Calculated properties

With DFT-r2SCAN, we obtain for ordered Cd0.25Zn0.75S0.75Se0.25 [R3m, #160] (shear strain of +1.5% between the [0001] and [11-20] directions) (remark: without LO-TO splitting) a highest Γ-point phonon frequency of 338 1/cm.